Within rSCAN, Nb2O5 (diniobium pentoxide) (C2/m) (+3.38% shear, axes [100] and [010]) is found to have a directionally averaged hole effective mass (harmonic mean) of 1.227 m_0. Ga3BP4 (I-42m) (at p = 12 GPa) was studied in r²SCAN, where its conduction-band effective mass equals 0.32 m_0. Within GGA-PBEsol, AgAlSiTe2Se2 (P1) is found to have a volume of 27 A^3/atom. Within r²SCAN, Nb6PbS16 (Amm2) (at p = 1 GPa) is found to have a unit cell dimension a of 4.716 Å, a lattice constant b of 12.73 Å, a unit-cell edge length c of 17.34 Å, a ρ_calc of 4.076 g/cc, an avg. NN distance r_NN of 2.378 Å and a shortest Pb–X distance (X in the first shell) of 2.870 Å. PdRu3Sc4 (Cmmm) was studied in GAM, where its N(E) within ~0.4 eV of E_F equals 0.688 states/eV per atom. Within r2SCAN+D3(BJ), C7H11NO5 (P-1) is found to have a largest C–ligand distance in the first coordination shell of 1.400 Å. Within GGA-PBEsol, Sc2Ti6N (P-3m1) is found to have a Voigt–Reuss–Hill shear modulus of 48.19 GPa, a Hill Young's modulus E_H of 125.1 GPa, a C11 of 156.9 GPa, a C12 of 85.90 GPa, a C13 of 61.32 GPa and a C33 of 196.2 GPa. AlB3NP3 (Pm) was studied in GFN1-xTB (tight binding) (remark: without LO-TO splitting), where its highest optical phonon frequency at Γ equals 806 cm-1.